Computed values

compound  case  theory  remark  change in outward dipole moment per cell from the initial surface to the transition state [e Å]  Δμ⊥ per cell (initial surface → adsorbed products, outward positive) [e Å]
amorphous SiO2 with 4.1 × 10¹⁴ F atoms/cm²  etch step (*O)2SiF2 + HF(g) → (*O)SiF3 + *OH (HF breaking the Si-O back bond; once the site has reacted with 1 HF), at the Si that starts bonded to F at 1.56, F at 1.57, O at 1.60 and O at 1.60 Å, whose 1.60 Å bond breaks, 1.45 nm² cell  r²SCAN+rVV10  one patch of a glass that a learned potential made; one site of one small amorphous model; the surface is metastable, as it has a lower form  -0.02  0.10